At the r2SCAN+rVV10 level, a freestanding anatase-phase (I41/amd) TiO<sub>2</sub> nanosheet with (101) faces and 6 cation layers (pristine surface) (remark: not checked against measurements; these methods wrongly put other TiO2 phases below rutile) shows an energy relative to the bulk rutile (P42/mnm) phase of 168.5 meV per cation and an energy of the crystal that it was cut from relative to the bulk rutile (P42/mnm) phase of -4.3 meV per cation.